Simulation summary

harmonic transition-state theory on optB88-vdW//rev-vdW-DF2 run on the reaction SiCl2CH2CHCH2* → SiClCH2CHCH2* + Cl* on Si-terminated MnP-type RhSi(011) (axes b < a < c) (remark: the same calculation in rev-vdW-DF2 missed its lab check on barriers; no saddle, as the path falls straight to the products) finished: log10(k_f/s⁻¹) at 200 °C = 12.6, log10(k_f/s⁻¹) at 300 °C = 12.7, log10(k_f/s⁻¹) at 400 °C = 12.7, log10 of the reverse rate coefficient in s⁻¹ per surface site at 300 °C, for unit coverages of the reacting species = 8.4
ωB97X-D3(BJ) run on gaseous Y(MeCp)2, name: bis(methylcyclopentadienyl)yttrium finished: zero-point energy correction = 6.111 eV
rev-vdW-DF2 run on the reaction SiHN(CH3)2* → SiN(CH3)2* + H* on Si-terminated TaSi2(10-12) finished: transition-state Si–H bond length for the bond being broken = 1.97 angstrom, absolute value of the transition-state imaginary frequency, frozen slab = 253 cm⁻¹, net adsorbate charge at the transition state from Bader analysis = -0.30 e, E_ZPE(TS) − E_ZPE(IS) = -0.09 eV
transition-state theory on r2SCAN+rVV10 run on Al adatom on Al(1 ML)/Ru(0001), pseudomorphic (remark: not checked against measurements; the added element's arrangement is assumed) finished: per-path rate constant for hopping in the lowest-barrier direction at 25 °C = 9.2e+08 s⁻¹, per-path rate constant for hopping in the lowest-barrier direction at 100 °C = 5.5e+09 s⁻¹, per-path rate constant for hopping in the lowest-barrier direction at 250 °C = 4.2e+10 s⁻¹, per-path rate constant for hopping in the lowest-barrier direction at 400 °C = 1.3e+11 s⁻¹
LC-ωPBE-D3(BJ)/SMD//B3LYP-D4 run on the aqueous cleavage of the Si-N bond of Si(NH2)2F-NHSiH3 (a cluster model of silicon nitride) by water (helped by acetic acid), 3 further explicit waters, etchant at 1 mol/L, associative path (remark: this method missed its lab check) finished: ΔG‡ of TS4 (Si–N bond scission) measured from the separated reactants at 25 °C = -11.0 kJ/mol, G(product complex) − G(separated reactants) at 25 °C = -83.8 kJ/mol
r2SCAN on r2SCAN+rVV10 geometries run on dehydrated amorphous SiO2 surface exposing strained silicon atoms and bearing 1.4 free OH groups per square nanometer, surface O atom (bonded to 2 Si, and to Al of the adsorbate; 1.9 Å below the adsorbate-free surface's top heavy atom) beside reacted AlMe3 (split into C2H6Al (on O) and CH3 (on Si)), θ = 0.69 nm⁻² (remark: one small patch, and a learned potential made the glass; the surface is metastable, as it has a lower form; other products may be lower) finished: Q_Bader of O (ground state) = -1.67 e, Bader atomic charge q(O) in the core-hole final state, hole charge counted = -0.97 e
HSE06 on r2SCAN+rVV10 geometries run on polar orthorhombic (Pca21) ZrO2 with Y on 6.25% of the cation sites, Ga on 6.25% of the cation sites and compensating vacancies on 3.12% of the O sites, stress-free, one quasi-random Zr28Y2Ga2O62 cell (remark: not checked against measurements) finished: calculated VBM–CBM gap (counting any defect levels) = 5.13 eV
one-shot HSE06 on r2SCAN+rVV10 orbitals and geometries run on a free-standing (100) film of 8 cation layers cut from tetragonal (P42/nmc) ZrO2, indexed on a 3.6 × 3.6 × 5.2 Å cell, with 2 H2O taken up on each face per 37 Å² cell (remark: not checked against measurements; sensitive to the arrangement of H; the k-mesh can miss a band edge) finished: bulk-referenced electron affinity (average of the two surfaces) = 0.56 eV
PBEsol on r2SCAN+rVV10 geometries run on substitutional F_O at the 180° domain boundary on (100) in tetragonal PbTiO3, biaxially clamped to SrTiO3 along a and b, defect charge state +1, located at (0.5, 0, 0.5) of the paraelectric parent cell, periodic wall area 65 Å² per defect, wall moved without bending (remark: not checked against measurements; uncorrected for its images' field, which can attract the wall) finished: migration barrier for the domain-wall step through the defect, easier direction = 0.426 eV, barrier to the wall stepping through the defect in the less favorable direction = 0.426 eV, highest overall energy barrier for domain-wall motion past the defect in the easier direction = 0.426 eV, highest overall energy barrier for domain-wall motion past the defect in the harder direction = 0.426 eV
transition-state theory on PBE0-D3(BJ) run on the gas-phase reaction AlMe2Cl + HF → AlMeFCl + CH4 (remark: not checked against measurements; the reactants first form a complex; the barrier from the reactants' complex may be much higher) finished: log10 of the effective first-order rate constant in s⁻¹ for 100 Pa of coreactant at 200 °C = 5.5, log10 of the effective first-order rate constant in s⁻¹ for 100 Pa of coreactant at 300 °C = 5.1, log10 of the effective first-order rate constant in s⁻¹ for 100 Pa of coreactant at 400 °C = 4.8
HSE06 on r2SCAN geometries run on a-InGaZnO (In:Ga:Zn = 3:2:1), Ga atom (bonded to 4 O; 2.91 Å from the defect) at an O vacancy holding one H (charge +1; as H on metal; the missing O was bonded to 2 In and 1 Zn; nearest metals In at 1.9 Å, Zn at 2.3 Å, In at 2.6 Å, Ga at 2.9 Å and Ga at 3.3 Å) (remark: such values missed their lab check; a learned potential made the glass; includes a lasting rearrangement of the glass) finished: ⁷¹Ga NMR quadrupolar coupling parameter C_Q = -18.6 MHz
RPBE//r2SCAN+rVV10 run on initially bare amorphous Al2O3, after replacing 2.7 O per nm² by 2 F each, removal of one surface atom as AlF3(g), 1.11 nm² cell (remark: not checked against measurements; a rebuilt layer, which a real surface needn't reach; an upper bound; one patch of a glass that a learned potential made; the slab may be too thin) finished: energy cost of removal at the easiest site found, with any ligands abstracted from the surface = 3.52 eV
r2SCAN run on crystalline silicon (Fd-3m) doped to 1.5×10²¹ cm⁻³ with substitutional tellurium (3.12 atomic percent), regularly spaced neutral dopants, constrained to the pristine r2SCAN cell, no SO coupling (remark: not checked against measurements; the mass is rough, as the band is strongly mixed) finished: Fermi velocity relative to that of the undoped band, corrected for supercell zone folding = 0.97
HSE06 on r2SCAN geometries run on a-InGaZnO (In:Ga:Zn = 3:1:1), Ga atom (bonded to 5 O; to 4 O without the defect; 3.87 Å from the defect) at interstitial H (charge -1; as a hydroxyl; nearest metals In at 2.5 Å, In at 2.6 Å, In at 2.7 Å, Zn at 2.8 Å and In at 2.8 Å) (remark: such values missed their lab check; a learned potential made the glass; metals trap two of the electrons, and in HSE06 such forms are almost never as stable as charge +1; includes a lasting rearrangement of the glass) finished: ⁷¹Ga NMR quadrupolar coupling parameter C_Q = -14.9 MHz
harmonic transition-state theory on rev-vdW-DF2 run on the reaction Mo((CH3)3CN)(NH3)* → Mo((CH3)3CNH)(NH2)* on Mo/N-terminated β-Mo2N(001) (remark: this method missed its lab check on barriers) finished: log10(k_f/s⁻¹) at 200 °C = 0.2, log10(k_f/s⁻¹) at 300 °C = 2.3, log10(k_f/s⁻¹) at 400 °C = 3.9
r2SCAN (VASP) run on hexagonal silicon carbide (SiC) (P63mc, No. 186), Si on C's site at the triple Shockley stacking fault (5,3) on (0001), 4H polytype, Zhdanov notation read towards the Si face, charge state 0 finished: nearest-neighbor Si–Si distance at the site closest to the fault plane = 2.146 angstrom, off-center displacement of Si at the site closest to the fault plane = 0.02 angstrom, nearest-neighbor Si–Si distance far from the fault = 2.146 angstrom, distance of the Si atom from its ideal site in the bulk-like region far from the fault = 0.02 angstrom, V_rel (far from the fault) = 15.7 Å^3